Calculated properties

[r²SCAN+rVV10] BaTiO3 (perovskite, 8 f.u.) with Na-for-Ba substitution (×2) and O vacancy (×1), min-energy config. found, stress = 0, SG Pm, axes apc ≤ bpc ≤ cpc (remark: not checked against measurements; includes local shifts around the defects): mean polar displacement Δ_Ti along a = 0.000 angstrom, average polar displacement of Ti along b = 0.063 angstrom, average polar displacement of Ti along c = 0.177 angstrom
[r2SCAN] ZnTe (F-43m) with Sb on 6.25% of the Te sites (1.1×10²¹ cm⁻³), periodic array of neutral dopants, at the undoped r2SCAN+rVV10 lattice (remark: not checked against measurements): spin-orbit correction to the Fermi level's depth below the valence band maximum of the undoped host with rigid bands at the same hole density = 0.173 eV
[PBEsol] W [Im-3m], foreign Sn atom on the (110) crystal face, unreconstructed vicinal (5 4 -1) surface, steps along [1-11], terrace width 11.6 Å, one Sn per 8.2 Å of step length, Sn substituting for a surface-layer W atom in the middle of the terrace (remark: converged only to about 0.04 eV): work function change relative to the clean surface = -0.08 eV
[HISS] tetragonal SrTiO3 [I4/mcm], mercury substitutional on titanium, total spin moment of 0 μB in the 0 charge state and 1 μB in the -1 charge state, with a metastable structure in the 0 charge state (remark: one charge is never the lowest (negative U); depends on the cell's size; may include a distortion of the host itself; such values missed their lab check): 0 K emission peak width (FWHM) for capture of a CBM electron by the 0 charge state = 0.62 eV
[r2SCAN] H/Si(100)-(2×1) (1 H per dimer atom, then H → Cl at 1.7 nm⁻²), recoil ejection of SiCl from the surface, center-of-mass impulse on SiCl along the outward normal, with its Si atom 1.95 Å below the highest atom and 3 Si-Si bonds to the substrate, cell area 1.18 nm², T = 0 K: mean Si-Si anchoring bond length, pre-kick = 2.37 angstrom, Si-Cl bond length within the group before the kick = 2.08 angstrom, sum of Bader charges over the group's atoms prior to recoil = -0.13 e
[r²SCAN ΔSCF on r²SCAN+rVV10 geometries] pristine α-Al2O3(1-102), surface Al atom (bonded to 5 O, and to N of the adsorbate; 0.2 Å below the adsorbate-free surface's top heavy atom) beside intact adsorbed pyridine, adsorption density 0.82 nm⁻² (remark: its calibration, in a metal, may not carry over): Al 2p3/2 BE (vs. E_vac of the adsorbate-free surface, one-point calibration to experiment) = 79.07 eV
[transition-state theory on RPBE//r²SCAN+rVV10] silanol-terminated SiO2(101) in the α-cristobalite structure, αOH = 4.9 OH/nm² (single silanols only), reaction O-Cr(C5H5)* + H2O → O-Cr(OH)* + CpH (co-reactant's ligand exchange; following O-H* + CrCp2 → O-Cr(C5H5)* + CpH; the grafted Cr is bonded to one O and one OH of the surface), surface cell area 1.63 nm² (remark: r2SCAN+rVV10 missed its lab check on barriers; a lower path may exist): common logarithm of the barrier-crossing frequency per free site, in s⁻¹, from the gas at 1 Torr and 100 °C = -8.9, common logarithm of the barrier-crossing frequency per free site, in s⁻¹, from the gas at 1 Torr and 200 °C = -6.8, common logarithm of the barrier-crossing frequency per free site, in s⁻¹, from the gas at 1 Torr and 300 °C = -5.5, common logarithm of the barrier-crossing frequency per free site, in s⁻¹, from the gas at 1 Torr and 400 °C = -4.5, log10[k(100 °C)/s⁻¹], starting from the adsorbed state = -3.4, log10[k(200 °C)/s⁻¹], starting from the adsorbed state = -0.2
[PBEsol] wurtzite AlN with Mg on 25% of the cation sites and W on 8.33% of the cation sites, stress-free, one quasi-random Al32Mg12W4N48 cell, uniform polarization reversal through the layered hexagonal structure (remark: not checked against measurements; an electronic state is unsure; a structure has almost no gap, so the k-mesh may be too coarse): polarization reversal barrier = 84.1 meV per formula unit, energy of the switched state relative to the initial state, with the dopant sites unchanged = 22.2 meV per formula unit